Relaxed structures from a DFT study of As on N's site at the threading edge (a-type) dislocation in AlN (P63mc)

They can include metastable forms and reference structures, such as a clean host or a free molecule. Learned potentials proposed many of the starting structures, and made any amorphous part.

The defect in the perfect supercell (Al336AsN335), relaxed in r2SCAN:
672
Lattice="17.088 -18.8346 0 20.1949 18.8346 0 0 0 9.9566" pbc="T T T"
Al 16.818 -16.884 0.096
Al 1.553 -1.209 0.096
Al 3.377 1.951 0.096
N 15.51 -14.325 1.88
N 18.642 -14.341 1.874
N 21.773 -14.324 1.88
N 10.865 -11.654 1.884
N 17.084 -11.651 1.883
N 20.2 -11.651 1.883
N 13.968 -11.645 1.884
N 23.316 -11.644 1.884
N 9.317 -8.968 1.884
N 12.422 -8.962 1.884
N 15.532 -8.963 1.883
N 18.642 -8.964 1.884
N 21.752 -8.963 1.883
N 24.862 -8.961 1.884
N 7.768 -6.281 1.883
N 10.873 -6.276 1.884
N 13.981 -6.275 1.883
N 17.088 -6.275 1.884
N 20.196 -6.275 1.884
N 23.304 -6.275 1.884
N 26.411 -6.275 1.884
N 29.516 -6.278 1.884
N 6.217 -3.594 1.883
N 9.323 -3.588 1.884
N 12.43 -3.587 1.884
N 15.536 -3.587 1.884
N 18.642 -3.587 1.884
N 21.748 -3.587 1.884
N 24.855 -3.587 1.884
N 27.961 -3.587 1.884
N 31.066 -3.589 1.884
N 4.667 -0.9 1.874
N 7.776 -0.896 1.883
N 10.88 -0.896 1.883
N 13.985 -0.897 1.884
N 17.09 -0.897 1.884
N 20.195 -0.898 1.884
N 23.3 -0.898 1.884
N 26.405 -0.897 1.884
N 29.51 -0.897 1.883
N 32.614 -0.897 1.883
N 35.722 -0.901 1.874
N 6.248 1.803 1.88
N 9.34 1.798 1.884
N 12.438 1.795 1.884
N 15.54 1.793 1.884
N 18.643 1.792 1.884
N 21.747 1.792 1.884
N 24.85 1.792 1.884
N 27.952 1.794 1.884
N 31.05 1.797 1.884
N 34.142 1.803 1.88
N 7.784 4.495 1.885
N 10.885 4.489 1.884
N 13.987 4.484 1.884
N 17.09 4.481 1.884
N 20.195 4.48 1.884
N 23.299 4.481 1.884
N 26.403 4.483 1.884
N 29.505 4.487 1.884
N 32.606 4.494 1.885
N 9.33 7.182 1.884
N 12.433 7.177 1.884
N 15.536 7.171 1.884
N 18.641 7.169 1.884
N 21.747 7.168 1.884
N 24.853 7.169 1.884
N 27.958 7.173 1.884
N 10.879 9.869 1.884
N 13.983 9.864 1.884
N 17.086 9.856 1.884
N 20.193 9.854 1.884
N 23.301 9.854 1.884
N 26.409 9.857 1.884
N 18.636 12.538 1.884
N 21.748 12.537 1.884
N 24.859 12.538 1.884
N 15.533 12.552 1.883
N 17.084 15.24 1.883
N 20.185 15.213 1.88
N 23.311 15.214 1.88
N 17.021 -17.001 1.967
N 1.554 -0.974 1.967
N 3.174 1.833 1.967
Al 1.554 0.897 2.397
Al 13.965 -15.238 2.473
Al 17.073 -15.195 2.488
Al 20.21 -15.195 2.488
Al 12.419 -12.548 2.474
Al 15.523 -12.535 2.476
Al 18.642 -12.544 2.469
Al 21.761 -12.535 2.476
Al 10.871 -9.862 2.474
Al 13.976 -9.854 2.474
Al 17.087 -9.858 2.473
Al 20.197 -9.857 2.473
Al 23.308 -9.853 2.474
Al 26.414 -9.86 2.474
Al 9.322 -7.175 2.473
Al 12.426 -7.17 2.474
Al 15.534 -7.17 2.473
Al 18.642 -7.171 2.473
Al 21.75 -7.17 2.473
Al 24.858 -7.169 2.474
Al 27.963 -7.173 2.473
Al 4.671 -4.505 2.476
Al 7.772 -4.488 2.473
Al 10.876 -4.483 2.473
Al 13.983 -4.482 2.473
Al 17.089 -4.482 2.473
Al 20.195 -4.482 2.473
Al 23.302 -4.482 2.473
Al 26.408 -4.482 2.473
Al 29.513 -4.485 2.473
Al 3.144 -1.832 2.488
Al 6.223 -1.798 2.469
Al 9.328 -1.794 2.473
Al 12.432 -1.794 2.473
Al 15.537 -1.794 2.473
Al 18.642 -1.794 2.473
Al 21.748 -1.794 2.473
Al 24.853 -1.794 2.473
Al 27.958 -1.794 2.473
Al 31.062 -1.796 2.473
Al 34.167 -1.799 2.469
Al 4.712 0.885 2.488
Al 7.792 0.898 2.476
Al 10.887 0.897 2.474
Al 13.988 0.896 2.474
Al 17.091 0.895 2.473
Al 20.195 0.895 2.473
Al 23.299 0.895 2.473
Al 26.402 0.896 2.474
Al 29.503 0.896 2.474
Al 32.599 0.897 2.476
Al 35.678 0.885 2.488
Al 6.23 3.598 2.473
Al 9.333 3.592 2.474
Al 12.435 3.588 2.474
Al 15.538 3.586 2.473
Al 18.642 3.584 2.473
Al 21.747 3.584 2.473
Al 24.852 3.585 2.473
Al 27.955 3.587 2.474
Al 31.057 3.591 2.474
Al 7.777 6.287 2.474
Al 10.881 6.282 2.474
Al 13.984 6.277 2.474
Al 17.088 6.274 2.473
Al 20.194 6.273 2.473
Al 23.3 6.273 2.473
Al 26.406 6.275 2.474
Al 29.51 6.279 2.474
Al 12.43 8.97 2.473
Al 15.533 8.963 2.474
Al 18.64 8.961 2.474
Al 21.747 8.96 2.474
Al 24.855 8.962 2.474
Al 27.962 8.965 2.474
Al 17.082 11.648 2.474
Al 20.192 11.646 2.474
Al 23.303 11.647 2.474
Al 26.414 11.649 2.474
Al 13.979 11.657 2.473
Al 15.53 14.345 2.473
Al 18.63 14.329 2.476
Al 21.748 14.332 2.473
Al 20.158 17.003 2.488
N 13.973 -15.242 4.372
N 17.081 -15.201 4.366
N 20.202 -15.201 4.366
N 12.422 -12.551 4.373
N 15.526 -12.54 4.374
N 18.642 -12.543 4.372
N 21.757 -12.539 4.374
N 10.872 -9.863 4.373
N 13.977 -9.856 4.373
N 17.087 -9.857 4.372
N 20.197 -9.857 4.372
N 23.307 -9.855 4.373
N 26.412 -9.861 4.373
N 9.322 -7.175 4.373
N 12.427 -7.17 4.373
N 15.535 -7.17 4.373
N 18.642 -7.17 4.373
N 21.75 -7.17 4.373
N 24.857 -7.17 4.373
N 27.962 -7.173 4.373
N 4.67 -4.5 4.374
N 7.772 -4.488 4.372
N 10.877 -4.484 4.373
N 13.983 -4.482 4.373
N 17.089 -4.482 4.373
N 20.195 -4.482 4.373
N 23.302 -4.482 4.373
N 26.408 -4.483 4.373
N 29.513 -4.485 4.373
N 3.143 -1.822 4.366
N 6.224 -1.799 4.372
N 9.328 -1.795 4.372
N 12.432 -1.794 4.373
N 15.537 -1.794 4.373
N 18.642 -1.794 4.373
N 21.748 -1.794 4.373
N 24.853 -1.794 4.373
N 27.958 -1.794 4.373
N 31.062 -1.796 4.372
N 34.166 -1.8 4.372
N 1.554 0.897 4.356
N 4.703 0.881 4.366
N 7.786 0.897 4.374
N 10.885 0.897 4.373
N 13.987 0.896 4.373
N 17.09 0.896 4.373
N 20.195 0.895 4.373
N 23.299 0.895 4.373
N 26.403 0.895 4.373
N 29.505 0.896 4.373
N 32.605 0.896 4.374
N 35.687 0.881 4.366
N 6.223 3.593 4.372
N 9.33 3.591 4.373
N 12.433 3.588 4.373
N 15.537 3.586 4.373
N 18.642 3.585 4.373
N 21.747 3.584 4.373
N 24.852 3.585 4.373
N 27.957 3.587 4.373
N 31.061 3.589 4.373
N 7.774 6.285 4.373
N 10.879 6.281 4.373
N 13.983 6.277 4.373
N 17.088 6.274 4.373
N 20.194 6.274 4.373
N 23.3 6.274 4.373
N 26.407 6.276 4.373
N 29.512 6.279 4.373
N 12.429 8.969 4.373
N 15.533 8.964 4.373
N 18.64 8.962 4.373
N 21.748 8.962 4.373
N 24.855 8.963 4.373
N 27.963 8.966 4.373
N 20.193 11.65 4.373
N 13.979 11.657 4.373
N 17.082 11.65 4.373
N 23.303 11.65 4.373
N 26.413 11.651 4.373
N 15.529 14.345 4.372
N 18.632 14.334 4.374
N 21.748 14.34 4.372
N 20.159 17.012 4.366
Al 17.044 -17.015 4.865
Al 1.553 -0.947 4.865
Al 3.151 1.82 4.865
Al 15.52 -14.332 4.966
Al 18.642 -14.334 4.973
Al 21.763 -14.332 4.966
Al 10.868 -11.656 4.963
Al 17.086 -11.65 4.962
Al 20.197 -11.65 4.962
Al 13.972 -11.648 4.962
Al 23.312 -11.648 4.962
Al 9.319 -8.968 4.962
Al 12.424 -8.963 4.962
Al 15.533 -8.963 4.962
Al 18.642 -8.963 4.962
Al 21.751 -8.963 4.962
Al 24.86 -8.962 4.962
Al 7.769 -6.281 4.962
Al 10.874 -6.276 4.962
Al 13.981 -6.275 4.962
Al 17.088 -6.275 4.962
Al 20.196 -6.275 4.962
Al 23.303 -6.275 4.962
Al 26.41 -6.275 4.962
Al 29.516 -6.278 4.962
Al 6.219 -3.593 4.962
Al 9.324 -3.588 4.962
Al 12.43 -3.587 4.962
Al 15.536 -3.587 4.962
Al 18.642 -3.587 4.962
Al 21.748 -3.587 4.962
Al 24.855 -3.587 4.962
Al 27.961 -3.587 4.962
Al 31.066 -3.589 4.962
Al 4.674 -0.904 4.973
Al 7.775 -0.898 4.962
Al 10.88 -0.897 4.962
Al 13.985 -0.897 4.962
Al 17.09 -0.897 4.962
Al 20.195 -0.898 4.962
Al 23.3 -0.898 4.962
Al 26.406 -0.898 4.962
Al 29.51 -0.898 4.962
Al 32.615 -0.899 4.962
Al 35.716 -0.904 4.972
Al 6.236 1.799 4.966
Al 9.335 1.797 4.962
Al 12.436 1.794 4.962
Al 15.539 1.793 4.963
Al 18.643 1.792 4.962
Al 21.747 1.792 4.963
Al 24.851 1.792 4.962
Al 27.954 1.793 4.962
Al 31.055 1.796 4.962
Al 34.154 1.798 4.966
Al 7.778 4.491 4.962
Al 10.882 4.487 4.962
Al 13.985 4.484 4.962
Al 17.09 4.482 4.963
Al 20.195 4.481 4.963
Al 23.3 4.481 4.963
Al 26.404 4.483 4.963
Al 29.508 4.486 4.963
Al 32.613 4.49 4.962
Al 9.328 7.18 4.962
Al 12.432 7.176 4.962
Al 15.536 7.172 4.962
Al 18.641 7.17 4.963
Al 21.747 7.169 4.963
Al 24.853 7.17 4.963
Al 27.959 7.173 4.963
Al 10.877 9.868 4.962
Al 13.982 9.864 4.962
Al 17.086 9.858 4.962
Al 20.194 9.857 4.963
Al 23.301 9.857 4.963
Al 26.409 9.859 4.963
Al 18.637 12.542 4.962
Al 21.748 12.545 4.962
Al 24.859 12.543 4.963
Al 15.532 12.552 4.962
Al 17.082 15.241 4.962
Al 20.187 15.226 4.966
Al 23.309 15.226 4.966
N 17.032 -17.008 6.744
N 1.553 -0.961 6.744
N 3.163 1.827 6.744
N 18.642 -14.351 6.875
N 15.517 -14.334 6.862
N 21.766 -14.334 6.862
N 10.866 -11.655 6.862
N 17.087 -11.654 6.862
N 20.196 -11.654 6.862
N 13.97 -11.648 6.86
N 23.313 -11.647 6.86
N 9.317 -8.968 6.862
N 12.422 -8.963 6.861
N 15.533 -8.964 6.862
N 18.642 -8.964 6.861
N 21.751 -8.964 6.862
N 24.862 -8.962 6.861
N 7.767 -6.28 6.862
N 10.873 -6.276 6.861
N 13.981 -6.276 6.862
N 17.088 -6.276 6.862
N 20.196 -6.276 6.862
N 23.303 -6.275 6.862
N 26.411 -6.275 6.862
N 29.516 -6.278 6.862
N 6.216 -3.59 6.862
N 9.323 -3.588 6.861
N 12.429 -3.587 6.862
N 15.536 -3.587 6.862
N 18.642 -3.587 6.862
N 21.748 -3.587 6.862
N 24.855 -3.587 6.862
N 27.961 -3.587 6.862
N 31.067 -3.589 6.861
N 4.658 -0.895 6.875
N 7.772 -0.897 6.862
N 10.879 -0.897 6.862
N 13.984 -0.897 6.862
N 17.09 -0.897 6.862
N 20.195 -0.898 6.862
N 23.3 -0.898 6.862
N 26.406 -0.897 6.862
N 29.511 -0.897 6.862
N 32.618 -0.898 6.862
N 35.731 -0.896 6.875
N 6.236 1.802 6.862
N 9.336 1.798 6.86
N 12.437 1.795 6.861
N 15.539 1.793 6.862
N 18.643 1.792 6.862
N 21.747 1.792 6.862
N 24.851 1.792 6.862
N 27.953 1.794 6.861
N 31.054 1.797 6.86
N 34.154 1.801 6.862
N 7.782 4.493 6.861
N 10.884 4.488 6.862
N 13.986 4.484 6.862
N 17.09 4.482 6.862
N 20.195 4.481 6.862
N 23.299 4.481 6.862
N 26.403 4.483 6.862
N 29.506 4.486 6.862
N 32.608 4.492 6.861
N 9.329 7.181 6.862
N 12.433 7.177 6.862
N 15.536 7.172 6.862
N 18.641 7.169 6.862
N 21.747 7.169 6.862
N 24.853 7.17 6.862
N 27.958 7.173 6.862
N 10.878 9.869 6.862
N 13.983 9.865 6.862
N 17.087 9.857 6.861
N 20.194 9.855 6.862
N 23.301 9.856 6.862
N 26.408 9.858 6.861
N 18.637 12.541 6.86
N 21.748 12.54 6.861
N 24.858 12.542 6.86
N 15.533 12.553 6.862
N 17.085 15.244 6.862
N 20.19 15.225 6.862
N 23.306 15.225 6.862
Al 1.553 0.898 7.037
Al 13.967 -15.238 7.449
Al 17.072 -15.248 7.439
Al 20.211 -15.248 7.439
Al 15.526 -12.541 7.448
Al 21.758 -12.54 7.448
Al 4.668 -4.499 7.448
Al 3.097 -1.806 7.439
Al 4.667 0.912 7.439
Al 7.785 0.898 7.448
Al 32.605 0.897 7.448
Al 35.723 0.912 7.439
Al 6.229 3.597 7.449
Al 18.633 14.335 7.448
Al 21.748 14.333 7.449
Al 20.204 17.029 7.439
Al 18.642 -12.551 7.455
Al 12.42 -12.549 7.451
Al 10.871 -9.862 7.451
Al 13.976 -9.856 7.451
Al 17.088 -9.86 7.451
Al 20.196 -9.86 7.451
Al 23.308 -9.855 7.451
Al 26.413 -9.86 7.451
Al 9.321 -7.175 7.451
Al 12.426 -7.17 7.451
Al 15.535 -7.171 7.451
Al 18.642 -7.171 7.451
Al 21.75 -7.171 7.451
Al 24.858 -7.17 7.451
Al 27.963 -7.173 7.451
Al 7.77 -4.486 7.451
Al 10.876 -4.483 7.451
Al 13.982 -4.483 7.451
Al 17.089 -4.483 7.451
Al 20.195 -4.483 7.451
Al 23.302 -4.482 7.451
Al 26.408 -4.482 7.451
Al 29.514 -4.485 7.451
Al 6.217 -1.795 7.455
Al 9.325 -1.794 7.451
Al 12.432 -1.794 7.451
Al 15.537 -1.794 7.451
Al 18.642 -1.794 7.451
Al 21.748 -1.794 7.451
Al 24.853 -1.794 7.452
Al 27.959 -1.794 7.451
Al 31.065 -1.795 7.451
Al 34.173 -1.796 7.455
Al 10.885 0.897 7.451
Al 13.987 0.896 7.451
Al 17.091 0.895 7.451
Al 20.195 0.895 7.452
Al 23.299 0.895 7.452
Al 26.403 0.896 7.451
Al 29.505 0.896 7.451
Al 9.332 3.591 7.45
Al 12.434 3.588 7.451
Al 15.538 3.586 7.451
Al 18.642 3.585 7.451
Al 21.747 3.584 7.451
Al 24.852 3.585 7.451
Al 27.956 3.587 7.451
Al 31.058 3.59 7.45
Al 7.776 6.287 7.45
Al 10.88 6.281 7.451
Al 13.984 6.277 7.451
Al 17.088 6.274 7.451
Al 20.194 6.273 7.451
Al 23.3 6.274 7.451
Al 26.406 6.275 7.451
Al 29.511 6.279 7.451
Al 12.43 8.97 7.451
Al 15.533 8.964 7.451
Al 18.64 8.961 7.451
Al 21.747 8.961 7.451
Al 24.855 8.962 7.451
Al 27.962 8.966 7.451
Al 17.083 11.65 7.451
Al 20.192 11.648 7.45
Al 23.303 11.648 7.45
Al 13.98 11.658 7.451
Al 26.412 11.651 7.451
Al 15.531 14.347 7.451
N 17.022 -15.163 9.349
N 20.262 -15.162 9.349
N 15.513 -12.509 9.346
N 21.771 -12.509 9.346
N 13.973 -9.846 9.35
N 23.311 -9.846 9.35
N 4.689 -4.527 9.346
N 3.146 -1.893 9.349
As 1.554 0.897 9.309
N 4.766 0.914 9.349
N 7.819 0.894 9.346
N 10.896 0.896 9.35
N 29.495 0.895 9.35
N 32.572 0.893 9.346
N 35.624 0.913 9.349
N 17.076 11.642 9.35
N 26.419 11.643 9.35
N 18.612 14.307 9.346
N 20.156 16.941 9.349
N 13.952 -15.23 9.353
N 12.417 -12.544 9.351
N 18.642 -12.543 9.353
N 10.871 -9.86 9.351
N 17.088 -9.854 9.351
N 20.196 -9.854 9.351
N 26.414 -9.859 9.351
N 9.323 -7.175 9.351
N 12.426 -7.168 9.35
N 15.535 -7.169 9.351
N 18.642 -7.169 9.351
N 21.75 -7.168 9.351
N 24.858 -7.167 9.351
N 27.962 -7.173 9.351
N 7.775 -4.489 9.351
N 10.878 -4.483 9.351
N 13.983 -4.482 9.351
N 17.089 -4.482 9.351
N 20.195 -4.482 9.351
N 23.302 -4.481 9.351
N 26.408 -4.482 9.351
N 29.512 -4.486 9.351
N 6.224 -1.799 9.353
N 9.33 -1.797 9.351
N 12.434 -1.794 9.351
N 15.538 -1.794 9.351
N 18.643 -1.794 9.351
N 21.748 -1.794 9.351
N 24.852 -1.794 9.351
N 27.957 -1.795 9.351
N 31.06 -1.798 9.351
N 34.166 -1.8 9.353
N 13.99 0.896 9.351
N 17.091 0.895 9.351
N 20.195 0.895 9.351
N 23.298 0.895 9.351
N 26.4 0.895 9.351
N 6.243 3.605 9.353
N 9.338 3.592 9.351
N 12.436 3.588 9.351
N 15.538 3.585 9.351
N 18.642 3.584 9.351
N 21.747 3.584 9.351
N 24.851 3.585 9.351
N 27.954 3.587 9.351
N 31.053 3.591 9.351
N 7.779 6.291 9.351
N 10.881 6.282 9.351
N 13.983 6.276 9.351
N 17.088 6.274 9.351
N 20.194 6.273 9.351
N 23.3 6.273 9.351
N 26.406 6.275 9.351
N 29.51 6.279 9.351
N 12.429 8.969 9.351
N 15.531 8.961 9.351
N 18.638 8.959 9.351
N 21.747 8.959 9.351
N 24.856 8.96 9.351
N 27.964 8.964 9.351
N 20.19 11.642 9.351
N 23.306 11.643 9.351
N 13.978 11.656 9.351
N 15.526 14.344 9.351
N 21.748 14.316 9.353
Al 15.484 -14.283 9.936
Al 18.642 -14.347 9.928
Al 21.8 -14.282 9.936
Al 10.864 -11.652 9.941
Al 13.962 -11.633 9.941
Al 17.085 -11.647 9.938
Al 20.198 -11.647 9.939
Al 23.322 -11.632 9.941
Al 9.318 -8.968 9.94
Al 12.421 -8.958 9.941
Al 15.533 -8.961 9.94
Al 18.642 -8.961 9.94
Al 21.752 -8.961 9.94
Al 24.863 -8.957 9.941
Al 7.77 -6.282 9.94
Al 10.874 -6.275 9.94
Al 13.981 -6.274 9.94
Al 17.089 -6.274 9.94
Al 20.196 -6.274 9.94
Al 23.303 -6.274 9.94
Al 26.411 -6.274 9.941
Al 29.515 -6.278 9.94
Al 6.221 -3.595 9.939
Al 9.325 -3.589 9.94
Al 12.43 -3.587 9.94
Al 15.536 -3.586 9.94
Al 18.642 -3.586 9.94
Al 21.748 -3.586 9.94
Al 24.855 -3.586 9.94
Al 27.96 -3.587 9.94
Al 31.064 -3.59 9.94
Al 4.662 -0.897 9.929
Al 7.779 -0.899 9.939
Al 10.882 -0.897 9.94
Al 13.986 -0.897 9.94
Al 17.09 -0.897 9.94
Al 20.195 -0.898 9.941
Al 23.3 -0.898 9.941
Al 26.404 -0.898 9.94
Al 29.508 -0.898 9.94
Al 32.611 -0.9 9.939
Al 35.728 -0.897 9.929
Al 6.298 1.806 9.936
Al 9.353 1.798 9.941
Al 12.442 1.794 9.941
Al 15.54 1.793 9.941
Al 18.643 1.792 9.941
Al 21.747 1.791 9.941
Al 24.849 1.792 9.941
Al 27.948 1.793 9.941
Al 31.037 1.797 9.941
Al 34.093 1.805 9.936
Al 7.793 4.499 9.942
Al 10.887 4.489 9.941
Al 13.987 4.484 9.941
Al 17.09 4.481 9.941
Al 20.194 4.48 9.941
Al 23.299 4.48 9.941
Al 26.402 4.482 9.941
Al 29.503 4.487 9.941
Al 32.598 4.499 9.942
Al 9.332 7.184 9.941
Al 12.433 7.177 9.941
Al 15.535 7.17 9.941
Al 18.641 7.168 9.941
Al 21.747 7.167 9.941
Al 24.853 7.169 9.941
Al 27.958 7.173 9.941
Al 10.878 9.87 9.941
Al 13.982 9.864 9.94
Al 17.084 9.853 9.941
Al 20.193 9.851 9.941
Al 23.302 9.852 9.941
Al 26.411 9.854 9.941
Al 18.628 12.526 9.941
Al 21.747 12.527 9.942
Al 24.867 12.527 9.941
Al 15.531 12.551 9.94
Al 17.08 15.239 9.939
Al 20.162 15.169 9.936
Al 23.333 15.17 9.936
